Calculated properties

formula  symmetry  system  functional  calculated density [g/cc]  volume dilatation referred to a perfect lattice of as many sites (uncertain by no less than 0.5 percentage points) [%]
Rh  Fm3̄m  Zr randomly substituted for Rh, 12.0 defects per 100 lattice sites  PBEsol  11.8  5.8
Ru  P63/mmc  randomly placed Sn atoms on Ru sites, 12.0 per 100 lattice sites  PBEsol  12.2  5.7